DFT results

O at the Σ13 (510)[001] symmetric tilt grain boundary in bcc W, 1.3 solute atoms per nm² / RPBE (remark: the same calculation in r2SCAN missed its lab check) / lowest segregation energy E_seg,min with respect to the most stable solute site in bulk W (negative if bound) -3.15 eV